r2SCAN predicts that Ni substituting for W at the Σ7 (321)[-111] symmetric tilt grain boundary in bcc W (GB coverage: 1 Ni/(0.38 nm²), loading: tension along the GB normal, T: 0 K, lateral lattice: fixed, bicrystal: 60 sites, min. width: 5.5 Å, GB spacing: 13 Å, strain reference: clean bicrystal length) has a distance between the Ni-W neighbours that the load stretches most (at the highest stress) of 3.67 Å, a radius of the largest void, to the nearest nucleus (at the highest stress) of 2.3 Å and a largest lateral slip between neighbouring atoms (at the highest stress) of 0.9 Å.